Computed values

Sc2Sb in P4/nmm, (101) surface, 3.7 Å film by DFT-LDA -> work function Φ 2.58 eV
CrGeMn₂N in I4/mcm by GGA-PBEsol (remark: doubtful) -> E_form -0.40 eV atom⁻¹
Nb4CrN5 in I4/m, (100) surface, 6.9 Å film by GGA-PBEsol -> mean nearest-neighbour (NN) spacing 2.068 Å, geometric slab thickness excluding atomic radii 6.230 Å, minimum atomic pair distance r_min 2.005 Å
Ba₃O₉ScTi₂ in P-3m1, neutral vacancy on the Ti sublattice, 30-atom cell, from the pure elements by GGA-PBEsol -> ΔEf 15.36 eV
Ag₂Sr₂Y in P4/mbm, Cd replacing Ag, 1 in 12 by optPBE-vdW -> density of states within about 0.4 eV of the Fermi energy 0.950 states/eV per atom
AgBO₄Zn₂(100) in I-42m, 11.8 Å film by HSE03 -> ionisation energy 7.20 eV
Ga3AlN2As2 in Pm, neutral Al vacancy, 32-atom cell, from the pure elements by PET-OMAD-S (machine-learned potential) -> ΔEf 1.60 eV
Mo₂NbReS₈ in Imm2, neutral native S interstitial, 24-atom cell by HSE06+D3(BJ) (remark: doubtful: the cells may differ in a second way, such as a distortion that only some of them made, so their differences needn't come from the stated change) -> calculated largest eigenvalue gap in the neighborhood of the Fermi level 0.630 eV, calculated E_LUMO − E_HOMO 0.630 eV
GeSi₂ in P2/m, B replacing Si (next to 4 Si), 12.5% B by r²SCAN -> lattice parameter a 6.605 Å, lattice constant b 3.774 Å, cell parameter along the c axis 9.354 Å, mean dopant-site bond length (CN = 4) 2.108 Å, change in average atomic volume -7.170 %
ordered Mg₀.₂Zn₀.₈ in C2/m, neutral vacancy on the Zn sublattice, 30-atom cell by HSE -> density of states within about 0.4 eV of the Fermi energy 0.282 states/eV per atom
BaCu₂Se₂(11-20) in P-3m1, 4.2 Å film by PET-MAD-S 1.6 (machine-learned potential) -> E_surf 0.30 J m-2
AgO₂Sr in C2/m by DFT-LDA -> hole conductivity effective mass (directional harmonic mean) 0.637 mₑ